| Crystal | Space group | Case | Functional | Remark | Result |
|---|---|---|---|---|---|
| Li8Ge | I4/mmm, #139 | - | WC | - | density of electronic states g(E) within roughly 0.2 eV on either side of the Fermi level 0.325 states/eV per atom |
| NiS2 | P-3m1 | - | vdW-DF-cx | - | density of electronic states g(E) within roughly 0.2 eV on either side of the Fermi level 0.470 states/eV per atom; average Fermi velocity 4.537 10⁵ m/s; VRH shear modulus G 41.99 GPa; Hill-averaged Young's modulus 106.3 GPa; stiffness matrix element C11 207.7 GPa; stiffness matrix element C12 67.45 GPa |
| Er2Pt2In | P4/mbm, #127 | - | r2SCAN | - | density of electronic states g(E) within roughly 0.2 eV on either side of the Fermi level 1.273 states/eV per atom; spin polarization P close to the Fermi level -61.57 %; largest on-site spin moment 2.880 Bohr magnetons |
| Nb6CuAsP | P-6, #174 | biaxially strained by -1.2% in the (0001) plane | r2SCAN | - | density of electronic states g(E) within roughly 0.2 eV on either side of the Fermi level 0.823 states/eV per atom; strain energy 3.541 meV atom⁻¹; average in-plane stress (tensile positive) -2.965 GPa |
| Pt7Pd | Fm-3m, #225 | under 6 GPa pressure | OFR2 | - | density of electronic states g(E) within roughly 0.2 eV on either side of the Fermi level 1.789 states/eV per atom |
| CoNi2Zn | P4mm | - | BLYP | - | density of electronic states g(E) within roughly 0.2 eV on either side of the Fermi level 0.821 states/eV per atom; average Fermi velocity 2.898 10⁵ m/s; spin polarization P close to the Fermi level -46.50 %; largest on-site spin moment 1.419 Bohr magnetons |
| ZrVCu2Ga4 | P4mm, #99 | - | r2SCAN | - | density of electronic states g(E) within roughly 0.2 eV on either side of the Fermi level 0.511 states/eV per atom; VRH shear modulus G 70.08 GPa; Hill-averaged Young's modulus 176.3 GPa; stiffness matrix element C11 205.5 GPa; stiffness matrix element C12 90.96 GPa; stiffness matrix element C13 83.06 GPa |
| CsMoSeO6 | P312, #149 | in the unit cell of CsMoTeO6 | PBEsol | - | density of electronic states g(E) within roughly 0.2 eV on either side of the Fermi level 0.181 states/eV per atom |
| TiV4Mo | F-43m, #216 | - | HSE06 | doubtful: the average over energy may be far from the value at the Fermi level itself, and can even change the other way | density of electronic states g(E) within roughly 0.2 eV on either side of the Fermi level 1.365 states/eV per atom |
| PdAuSb2 | P-3m1, #164 | under 1 GPa pressure | PBEsol | - | density of electronic states g(E) within roughly 0.2 eV on either side of the Fermi level 0.414 states/eV per atom; average Fermi velocity 7.629 10⁵ m/s |
| body-centered tetragonal indium | - | uniaxial strain ∥ [001]: +3% | SCAN | - | density of electronic states g(E) within roughly 0.2 eV on either side of the Fermi level 0.409 states/eV per atom; average Fermi velocity 16.21 10⁵ m/s |
| bismuth diselenide | R-3m, #166 | - | r²SCAN+D3(BJ) | - | density of electronic states g(E) within roughly 0.2 eV on either side of the Fermi level 0.812 states/eV per atom |
| FeRh2Ga3 | P4/mmm, #123 | - | LDA | - | density of electronic states g(E) within roughly 0.2 eV on either side of the Fermi level 0.428 states/eV per atom |
| Co2AlSn2 | P-3m1, #164 | biaxially strained by -1% in the (10-10) plane | BLYP | - | density of electronic states g(E) within roughly 0.2 eV on either side of the Fermi level 0.473 states/eV per atom; strain energy 1.658 meV atom⁻¹; average in-plane stress (tensile positive) -1.500 GPa |
| Sc6ZrSnO2 | Cm, #8 | - | LDA | - | density of electronic states g(E) within roughly 0.2 eV on either side of the Fermi level 1.057 states/eV per atom |
| TiIrCu4 | F-43m | - | rSCAN | - | density of electronic states g(E) within roughly 0.2 eV on either side of the Fermi level 0.768 states/eV per atom |
| Nb4Mo3Ni2 | P-3m1, #164 | - | HISS | - | density of electronic states g(E) within roughly 0.2 eV on either side of the Fermi level 0.582 states/eV per atom |
| Li5AgCu | Imm2, #44 | - | HISS | - | density of electronic states g(E) within roughly 0.2 eV on either side of the Fermi level 0.296 states/eV per atom |
| MgPd3 | Pmmn | at 12 GPa | LDA | - | density of electronic states g(E) within roughly 0.2 eV on either side of the Fermi level 0.743 states/eV per atom |
| Zr4RuRh | P4/mmm | - | LDA+SOC | - | density of electronic states g(E) within roughly 0.2 eV on either side of the Fermi level 0.825 states/eV per atom |
| MnAuLi | I4mm, #107 | in the unit cell of MnAuAg | LDA | - | density of electronic states g(E) within roughly 0.2 eV on either side of the Fermi level 0.408 states/eV per atom; average Fermi velocity 5.439 10⁵ m/s; spin polarization P close to the Fermi level -26.52 %; largest on-site spin moment 3.674 Bohr magnetons |
| FeCo5Pd | R3m, #160 | -2.4% strain along [11-20], no Poisson relaxation | r2SCAN | - | density of electronic states g(E) within roughly 0.2 eV on either side of the Fermi level 0.798 states/eV per atom; spin polarization P close to the Fermi level -65.97 %; largest on-site spin moment 2.792 Bohr magnetons |
| AlB2-type molybdenum diboride | - | uniaxial strain ∥ [1-100]: -0.5% | r2SCAN | - | density of electronic states g(E) within roughly 0.2 eV on either side of the Fermi level 0.475 states/eV per atom; average Fermi velocity 6.710 10⁵ m/s; strain energy 0.345 meV atom⁻¹; longitudinal stress in uniaxial tension (+) or compression (−) -2.499 GPa |
| MoReS2Te2 | P-6m2, #187 | - | rSCAN | - | density of electronic states g(E) within roughly 0.2 eV on either side of the Fermi level 0.288 states/eV per atom |